formula & space group & case & functional & remark & result \\
\hline
monoclinic Y₃Sc₇(110) surface & C2/m & film thickness 9.0 Å & DFT-LDA & - & electronic DOS in a window of about ±0.2 eV centered on the Fermi energy 2.210 states/eV per atom \\
tetragonal ordered Hf₀.₅Ti₀.₅N(001) surface & I4₁/amd & film thickness 6.5 Å & DFT (PBEsol) & - & electronic DOS in a window of about ±0.2 eV centered on the Fermi energy 0.432 states/eV per atom \\
η-AuSn₄(100) surface & Ccce & film thickness 13.1 Å & r²SCAN+SOC & doubtful: the k-mesh, or the interpolation on it, may be too coarse & electronic DOS in a window of about ±0.2 eV centered on the Fermi energy 0.480 states/eV per atom \\
hexagonal NbNi₃(0001) surface & P6₃/mmc & film thickness 4.3 Å & DFT (r2SCAN) & - & electronic DOS in a window of about ±0.2 eV centered on the Fermi energy 0.467 states/eV per atom \\
trigonal ordered Ba₀.₅Sr₀.₅ZnSn(112̄0) surface & P3̄m1 & film thickness 9.2 Å & optPBE-vdW & - & electronic DOS in a window of about ±0.2 eV centered on the Fermi energy 0.214 states/eV per atom \\
tetragonal Sc₂ZrCo₃ & P4/mmm & - & r²SCAN+rVV10 & - & electronic DOS in a window of about ±0.2 eV centered on the Fermi energy 0.376 states/eV per atom; spin polarisation of the electronic states near the Fermi level 44.51 %; largest atomic spin magnetic moment 1.221 μ_B \\
tetragonal Hf₂MoRu(110) surface & P4/mmm & film thickness 11.4 Å & DFT (PBEsol) & - & electronic DOS in a window of about ±0.2 eV centered on the Fermi energy 1.160 states/eV per atom \\
rhombohedral Co₂ZnSn₄(101̄1) surface & R3̄m & film thickness 3.6 Å & r²SCAN+rVV10 & doubtful & electronic DOS in a window of about ±0.2 eV centered on the Fermi energy 0.766 states/eV per atom \\
tetragonal NiSi (nickel monosilicide) & P4/mmm & (101)-oriented surface, film thickness 10.1 Å & DFT-LDA & - & electronic DOS in a window of about ±0.2 eV centered on the Fermi energy 0.416 states/eV per atom \\
hexagonal Zr₆GaBi₂(101̄0) surface & P6̄2m & film thickness 6.6 Å & hybrid DFT (HSE06) & - & electronic DOS in a window of about ±0.2 eV centered on the Fermi energy 0.729 states/eV per atom \\
orthorhombic Ta₃W₂C₅(010) surface & Immm & film thickness 8.8 Å & DFT (r2SCAN) & - & electronic DOS in a window of about ±0.2 eV centered on the Fermi energy 0.349 states/eV per atom \\
tetragonal Ti₂NbAl₅(100) surface & I4/mmm & film thickness 3.9 Å & DFT (r2SCAN) & - & electronic DOS in a window of about ±0.2 eV centered on the Fermi energy 1.118 states/eV per atom \\
orthorhombic NiCu₃(001) surface & Pmmn & film thickness 4.3 Å & BEEF-vdW & - & electronic DOS in a window of about ±0.2 eV centered on the Fermi energy 0.533 states/eV per atom \\
Nb5Mo3 & P4/mmm & (110) surface, 11.3 Å film & r²SCAN+D3(BJ)-ATM & - & electronic DOS in a window of about ±0.2 eV centered on the Fermi energy 0.907 states/eV per atom \\
CaP₃ (calcium triphosphide) & - & (110) film, thickness ≈ 11 Å & DFT (r2SCAN) & - & electronic DOS in a window of about ±0.2 eV centered on the Fermi energy 0.394 states/eV per atom \\
tetragonal PtCu₄(110) surface & I4/mmm & film thickness 7.7 Å & SG4 & - & electronic DOS in a window of about ±0.2 eV centered on the Fermi energy 0.395 states/eV per atom \\
Zr2TiC2 & C2/m & (010) surface, 4.7 Å film & DFT-LDA & - & electronic DOS in a window of about ±0.2 eV centered on the Fermi energy 0.735 states/eV per atom \\
SrAg2GaSi & I4mm & - & SOGGA & - & electronic DOS in a window of about ±0.2 eV centered on the Fermi energy 0.382 states/eV per atom \\
monoclinic NbRh(001) surface & P2/m & film thickness 18.0 Å & hybrid DFT (HSE06) & - & electronic DOS in a window of about ±0.2 eV centered on the Fermi energy 0.748 states/eV per atom \\
monoclinic Au₃Ag₄Sn₂ & C2/m & - & DFT (r2SCAN) & - & electronic DOS in a window of about ±0.2 eV centered on the Fermi energy 0.320 states/eV per atom \\
monoclinic HfPtSe₃Te & Cm & sheet, layer number N = 1 & vdW-DF2 & - & electronic DOS in a window of about ±0.2 eV centered on the Fermi energy 0.236 states/eV per atom \\
hexagonal YPt₂Al(101̄0) surface & P6₃/mmc & film thickness 11.2 Å & DFT (r2SCAN) & - & electronic DOS in a window of about ±0.2 eV centered on the Fermi energy 0.500 states/eV per atom \\
tetragonal Pd₄Au₃Al(100) surface & I4/mmm & film thickness 6.1 Å & hybrid DFT (HSE06) & - & electronic DOS in a window of about ±0.2 eV centered on the Fermi energy 0.302 states/eV per atom \\
Ta2PtAl3 & P63/mmc & (10-10) surface, 8.9 Å film & DFT (PBEsol) & - & electronic DOS in a window of about ±0.2 eV centered on the Fermi energy 0.673 states/eV per atom \\
Ag5Cu4 & P31m & (10-10) surface, 16.5 Å film & N12 & - & electronic DOS in a window of about ±0.2 eV centered on the Fermi energy 0.265 states/eV per atom \\
cubic ordered Mg₀.₅Zn₀.₅Sc(110) surface & Fm3̄m & film thickness 4.8 Å & BLYP & - & electronic DOS in a window of about ±0.2 eV centered on the Fermi energy 1.092 states/eV per atom \\
hexagonal La₂RhPtP₂(112̄0) surface & P6̄m2 & film thickness 4.1 Å & DFT (PBEsol) & - & electronic DOS in a window of about ±0.2 eV centered on the Fermi energy 0.966 states/eV per atom \\
cubic Ca₂PtPd(110) surface & Fm3̄m & film thickness 4.9 Å & optB88-vdW & - & electronic DOS in a window of about ±0.2 eV centered on the Fermi energy 0.391 states/eV per atom \\
tetragonal Y₂ScZn(110) surface & P4mm & film thickness 9.7 Å & hybrid DFT (HSE06) & - & electronic DOS in a window of about ±0.2 eV centered on the Fermi energy 0.973 states/eV per atom \\
orthorhombic CaAuAl₂(001) surface & Cmcm & film thickness 14.0 Å & HSEsol & - & electronic DOS in a window of about ±0.2 eV centered on the Fermi energy 0.470 states/eV per atom \\
hexagonal Ni₅Si(101̄0) surface & P6̄2m & film thickness 3.7 Å & DFT (PBEsol) & - & electronic DOS in a window of about ±0.2 eV centered on the Fermi energy 1.233 states/eV per atom; spin polarisation of the electronic states near the Fermi level -57.97 %; largest atomic spin magnetic moment 0.465 μ_B \\
orthorhombic PtAu₅Cu₆(001) surface & Immm & film thickness 5.9 Å & DFT (PBEsol) & - & electronic DOS in a window of about ±0.2 eV centered on the Fermi energy 0.324 states/eV per atom \\